Ta2O5 (P6/mmm), (11-21) surface; DFT-r2SCAN (remark: may be polar); specific surface energy 2.2 J/m^2
tetragonal Cs3Ir4P4 (I4/mmm); r2SCAN+rVV10; mean atomic volume 27 Å^3/atom
monoclinic Y2HfS5 (C2/m); DFT-HSE06; E_form -2.1 eV/atom
LiB22N22 (P-1); r2SCAN+rVV10; density 2.33 g cm⁻³; decomposition energy ΔE_d (compound minus competing phases) 46 meV per atom; cohesive energy (E_coh) 6.80 eV/atom; density of states at the Fermi level 0.06 per eV per atom
PrC12Br2 (Cmme); r2SCAN+rVV10 (remark: with most of the surface rearranged); average surface energy γ_avg of the Wulff particle 0.39 J/m^2; proportion of the equilibrium particle surface occupied by the dominant facet type 84 %; flatness of the crystal's equilibrium form 12.94; elongation of the equilibrium morphology 1.23; particle sphericity from the Wulff construction 0.37
Mg2Hf3O8 (P63mc); DFT-HSE06; E_form -3.3 eV/atom
rhombohedral PbBi2S4 (R-3m); r2SCAN+rVV10; density 6.84 g cm⁻³; decomposition energy ΔE_d (compound minus competing phases) 27 meV per atom; cohesive energy (E_coh) 3.42 eV/atom [experimental value: PbBi2S4 (galenabismuthite, Pnma): density = 7.04 g/cm³ (298 K, specific gravity)]
monoclinic Nd2Te3O12 (C2/c); DFT-r2SCAN (remark: 4f levels left out); calculated band gap E_g 2.2 eV
monoclinic KTi6O4N4 (P2_1/m); DFT-r2SCAN; mean atomic volume 12 Å^3/atom
monoclinic PbV2O7 (C2); r2SCAN+U; net magnetization 0.0 μ_B/atom
Li12Al13O26 (P-1); DFT-r2SCAN; density 3.39 g cm⁻³; decomposition energy ΔE_d (compound minus competing phases) 37 meV per atom; cohesive energy (E_coh) 5.66 eV/atom; density of states at the Fermi level 0.21 per eV per atom
orthorhombic HfNiGe (Pnma); DFT-r2SCAN; modulus of elasticity in shear 95 GPa; Young's modulus 240 GPa